Simulation summary

- 4H-carborundum, O interstitial defect paired with a Ga-on-Si substitution, 4H polytype, charge 0, spin 1/2, on the quasi-cubic site of Si, about Cs symmetry, nucleus: C with 4 Si at 1.86 to 1.90 Å, 2.83 Å from the atom with the most spin, mean of 2 alike: HSE06 smallest-magnitude principal component of the carbon-13 HFC tensor 16.7 MHz, intermediate-magnitude principal value of the ¹³C hyperfine tensor 17.0 MHz, largest-magnitude principal component of the carbon-13 HFC tensor 28.2 MHz, core-polarization contribution to the ¹³C isotropic hyperfine coupling constant -3.46 MHz
- c-boron nitride, Si-on-B substitution paired with a C-on-N substitution, charge +1, spin 1/2, about C3v symmetry, nucleus: C with 3 B at 1.56 to 1.57 Å and 1 Si at 1.74 Å, part of the defect and with the most spin: HSE06 (remark: probably depends on the cell's size) smallest-magnitude principal component of the carbon-13 HFC tensor 42.4 MHz, intermediate-magnitude principal value of the ¹³C hyperfine tensor 42.4 MHz, largest-magnitude principal component of the carbon-13 HFC tensor 128 MHz, core-polarization contribution to the ¹³C isotropic hyperfine coupling constant -31.3 MHz
- cubic diamond (carbon), Os at a substitutional site, charge +1, spin 1/2, about D2d symmetry, nucleus: C with 4 C at 1.53 to 1.54 Å, 5.05 Å from the atom with the most spin, mean of 4 alike: HSE06 smallest-magnitude principal component of the carbon-13 HFC tensor 1.81 MHz, intermediate-magnitude principal value of the ¹³C hyperfine tensor 1.89 MHz, largest-magnitude principal component of the carbon-13 HFC tensor 3.04 MHz, core-polarization contribution to the ¹³C isotropic hyperfine coupling constant -0.24 MHz
- monoclinic ZrO2 [P21/c], C on O's site next to Ca on Zr's site, charge -1, spin 1/2, on the O site with 3 Zr at a mean 2.09 Å, about C1 symmetry, nucleus: C with 1 O at 1.44 Å and 2 Zr at 2.15 to 2.25 Å, part of the defect and with the most spin: HSE06 smallest-magnitude principal component of the carbon-13 HFC tensor 10.2 MHz, intermediate-magnitude principal value of the ¹³C hyperfine tensor 18.1 MHz, largest-magnitude principal component of the carbon-13 HFC tensor 198 MHz, core-polarization contribution to the ¹³C isotropic hyperfine coupling constant -70.3 MHz